Simulation summary

AgHfAsO (P4/nmm) by r2SCAN -> volume 15.7 Å³/atom